formula & space group & system & method & remark & result \\
\hline
amorphous SiO$_{2}$ with 4.1 OH/nm² & - & reaction O-H* + MoO2Cl2 → O-MoO2Cl* + HCl at a full inhibitor layer of tris(dimethylamino)(methyl)silane (bound by SiMe(NMe2)3 + H* → SiC5H15N2* + C2H7N; 1.4 per nm²), less one molecule per cell,, slab cell with a surface area of 1.45 nm² & HSE06-D3(BJ)//r2SCAN+rVV10 & not checked against measurements; one patch of a glass that a learned potential made; the slab has a lower form & transition-state energy (relative to the separated reactants) -0.20 eV; activation barrier (from the adsorbed state) 0.76 eV; reaction energy (from the separated reactants to the adsorbed products) -0.76 eV; reaction energy (from the separated reactants to the separated products) -0.21 eV \\
gaseous RuClBr2 & - & name: dibromochlororuthenium & CCSD(T)//ωB97X-D3(BJ) & not checked against measurements; a ground state's spin is unsure & adiabatic ionization energy 9.19 eV \\
Rh & Fm-3m, cubic & constant hydrostatic P = 8 GPa, tension ∥ [111], other σ$_{ij}$ relaxed, σ and ε referenced to the state under P alone & DFT (r2SCAN) & not checked against measurements; run without spin, though a magnetic state lies lower at the highest stress; in r2SCAN an instability sets in before the peak & ideal tensile strength (first peak of the true stress) 46.8 GPa; engineering tensile strain at the peak stress 22.5 % \\
the reactant complex of the gas-phase abstraction Al(CH3)3 + Cl → Al(CH2)(CH3)2 + HCl & - & doublet & PW6B95-D3(BJ)//ωB97X-D3(BJ) & not checked against measurements & enthalpy at 298 K relative to the separated reactants -200.5 kJ/mol \\
protolytic elimination of HF from RuOF$_{4}$ + N$_{2}$H$_{4}$ to form RuO(NH$_{2}$NH)F$_{3}$ in the gas phase & - & - & ωB97M-V//ωB97X-D3(BJ) & this method missed its lab check on activation energies & activation enthalpy at 298 K (from separated reactants, singlet path) -64.9 kJ/mol \\
Cl segregated to the coincidence interface between Ru(0001) and Si-terminated 3C-SiC(111) & - & Γ = 1/0.76 atoms/nm², 4:3 interface supercell, twisted by 30°, SiC lattice strained 1.4% and 1.4% & DFT (r2SCAN) & this method missed its lab check; an idealized interface, with no sites tried inside the SiC & Rice-Wang change in the work of separation per solute atom (negative if embrittling) (solute on the Ru fracture surface) -4.34 eV; change in the work of separation per area (solute on the Ru fracture surface) -0.91 J/m² \\
oxidation by aqueous HO$_{2}$⁻ of the Si–H bond in silicon modeled as a Si(SiH$_{3}$)$_{2}$F–H cluster & - & explicit solvation by 3 extra waters, 1 molar etchant, oxidation in more than one elementary step & ωB97M-V/SMD//B3LYP-D4 & this method missed its lab check & electronic energy of the reactant complex relative to the separated reactants -38.8 kJ/mol; electronic energy of the intermediate relative to the separated reactants (adduct) -91.4 kJ/mol; electronic energy of the product complex relative to the separated reactants -512.9 kJ/mol \\
4H-SiC & - & H interstitial defect complexed with Mg on the Si site, 4H polytype, charge 0, spin 1/2, on the quasi-cubic site of Si, about C1 symmetry, nucleus: Si with 4 C at 1.85 to 1.89 Å, 1.85 Å from the atom with the most spin, the higher in isotropic coupling's size of 2 such & r2SCAN on HSE06 geometries & - & net spin on the atom (in its Voronoi cell) 0.002 electrons \\
the gas-phase abstraction Ru(dmbd)(CO)3 + NH2 → Ru(CH3C(CH2)C(CH2)CH2)(CO)3 + NH3 & - & dmbd: 2,3-dimethylbutadiene & PBE0-D3(BJ)//ωB97X-D3(BJ) & the same calculation in ωB97M-V missed its lab check on activation energies & activation enthalpy at 298 K (from separated reactants, doublet path) 10.6 kJ/mol \\
Al-doped rutile TiO$_{2}$ with 2 Al replacing Ti and 1 O vacancy per 16 formula units & - & lowest arrangement found, (110) film strained 50% of the way to the lattice of IrO2, space group Cm, the ideal rutile cell's axes a ≤ b, single domain at 0 K and fixed strain & DFT-PBEsol & the same calculation in r2SCAN+rVV10 missed its lab check; the rutile cell can't hold a distortion that may lower it; for one orientation of the dopants; the cell is polar, so this may be a frozen ferroelectric's response; r2SCAN+rVV10 missed a lab check of how strain shifts anatase's soft mode; undoped rutile TiO2 comes out much too soft & polarization induced by 1 MV/cm (normal to the film, in the softer sense) 5.91 μC/cm²; energy density stored at 1 MV/cm (normal to the film, in the softer sense) 2.95 J/cm³ \\
pristine C54-TiSi$_{2}$(001) & - & reaction Hf(NMe2)4 → Hf(NMe2)3* + NMe2* (Hf(NMe2)4 = tetrakis(dimethylamido)hafnium) at a full inhibitor layer of pyridine (bound by pyridine → C5H4N* + H*; 3.8 per nm²), less one molecule per cell,, slab cell with a surface area of 1.57 nm² & optB88-vdW//r2SCAN+rVV10 & not checked against measurements; the inhibitors move aside, over an unknown barrier; the slab has a lower form & reaction energy (from the separated reactants to the adsorbed products) 0.71 eV \\
4-cation-layer free-standing (10-10) slab of hexagonal wurtzite GaN (P63mc) & - & uncovered surfaces & one-shot HSE06 on r2SCAN+rVV10 orbitals and geometries & not checked against measurements; the k-mesh can miss a band edge & electron affinity (from the bulk band edge, mean of both faces) 3.48 eV \\
an O vacancy with added F near the interface of amorphous Al2O3 on amorphous InGaZnO4 & - & 1.6 Å into the amorphous InGaZnO4 from interface 2 & HISS & one site in one model; includes a wider rearrangement of the stack; not checked against measurements & binding energy (positive if bound) relative to a free F atom (charge +1 before and after) 5.83 eV \\
aqueous-phase deprotonation step [SeO(OH)$_{2}$] → [SeO$_{2}$(OH)]⁻ + H⁺ & - & - & DLPNO-CCSD(T)/CBS//B3LYP-D4 plus ωB97M-V/SMD solvation with no outer waters and a literature proton hydration energy & the same calculation in ωB97M-V/SMD missed its lab check; the method's mean absolute error on like measurements is 4.4 log units & pKa at 25 °C 5.2 \\
cyclo[SiSiSi] adsorbed on Ru(0001) & - & - & r2SCAN+rVV10//rev-vdW-DF2 & the same calculation in rev-vdW-DF2 missed its lab check; an adsorbate's atoms are at most weakly bonded to each other & formation energy (against SiH4(g) and H2(g)) -3.84 eV \\
amorphous WO$_{3}$ with 4.1 OH/nm² (model of the native oxide on W) & - & MoCl5 adsorbed on a full inhibitor layer of bis(dimethylamino)dimethylsilane (bound by SiMe2(NMe2)2 + 2 H* → SiC4H13N* + C2H7N; 2.0 per nm²), less one molecule per cell,, surface cell area 1.46 nm², p = 10 Pa & transition-state theory on HSE06-D3(BJ)//r2SCAN+rVV10 & not checked against measurements; one patch of a glass that a learned potential made; with estimated vibrations & log10 of the equilibrium fractional coverage by the intact molecule, ignoring reactions (400 °C) -0.3 \\